Simulation summary

According to RPBE on rescaled PBEsol geometries, the step along the [-12-10] direction, of the type produced by an offcut toward (0001), on the (10-11)-oriented surface of Co [P63/mmc] (monolayer-high step on the unreconstructed (30-34) vicinal surface, 14.5 Å wide terraces with closely spaced top two planes, edge termination second lowest in PBEsol energy, with 7-fold coordinated Co as its least coordinated atom) (remark: the same calculation in r2SCAN+rVV10 missed its lab check; depends on the convention for the terraces' area, here their perpendicular projection) has an energy to form one repeat length of step edge of 213 meV and a step energy per unit length of 84.7 meV/Å.